Calculated properties

Within rev-vdW-DF2, RuO$_{4}$ adsorbed on Ru(10$\bar{1}$5) with a precoverage of 8.9 NH nm⁻² (surface cell area 1.35 nm²) (remark: the layer rearranges into a higher form than its reference, and a lower one may exist) is found to have a nearest-neighbour distance from adsorbate Ru to surface Ru of 2.55 Å, a shortest O–Ru bond length between adsorbate and surface of 1.96 Å and a max. Ru-O bond length (adsorbate) of 2.06 Å.